## AlB3N4, sheet
DFT-PBEsol results
remark: doubtful: the cell and its end members may not have kept one structure
mixing energy relative to isostructural BN and AlN sheets: 267.3 meV/atom

## Al2BN3, sheet
DFT-PBEsol results
remark: doubtful: the cell and its end members may not have kept one structure
mixing energy relative to isostructural BN and AlN sheets: 103.5 meV/atom

## AlB2N3, 2D sheet
PW91 results
remark: doubtful: it includes the strain energy of another functional's geometry
mixing energy relative to isostructural BN and AlN sheets: 123.4 meV/atom

## AlBN2, 2D sheet
DFT-PBE results
remark: doubtful: the cell and its end members may not have kept one structure
mixing energy relative to isostructural BN and AlN sheets: 287.0 meV/atom